First-principles data

GGA-PBEsol predicts that a neutral Sb-on-P antisite defect (SbP) (site 1 of 2) in monoclinic Ga₇P₂Sb₅ (Cm) (42-atom cell, μi = μi(pure element)) has a formation enthalpy of 0.1 eV. vdW-DF2 predicts that a neutral Pt-on-Au antisite defect (PtAu) (next to 5 Ag, 7 Au and 1 Pt) in rhombohedral PtAu₈Ag₆ (R-3) (30-atom cell, μi = μi(pure element)) (remark: doubtful: it includes the strain energy of another functional's geometry) has a formation enthalpy of -0.1 eV. GGA-PBEsol predicts that a neutral Fe vacancy in TiFeNiAl (F-43m) (32-atom cell, from the pure elements) has a formation enthalpy of 0.7 eV. GGA-PBEsol gives a neutral B interstitial in Mg3BN3 (P4/mmm) (56-atom cell, from the pure elements) a formation enthalpy of 1.5 eV.